Formula & System & Theory & Remark & Quadrupole coupling C_Q of ¹⁷O [MHz] \\
\hline
amorphous InGaZnO$_{4}$ cooled from the melt at 270 K/ps & O atom (bonded to 1 In, 1 Ga and 1 Zn; 3.00 Å from the defect) at an O vacancy holding one H (charge +1; as H on metal; the missing O was bonded to 2 In and 1 Ga; nearest metals Ga at 1.5 Å, In at 2.2 Å, In at 2.7 Å, Ga at 3.5 Å and Ga at 3.6 Å) & LAK on r2SCAN geometries & such values missed their lab check; a learned potential made the glass & 5.19 \\